When ordered W₂O₃I₂.₅Br₁.₅ (P1) is calculated with r²SCAN+rVV10, the ΔEf is -1.40 eV per atom. We ran PET-OMAD-S (machine-learned potential) on Y₆P₂SbAs₃ (Cm) and found that its ΔEf is -1.54 eV per atom.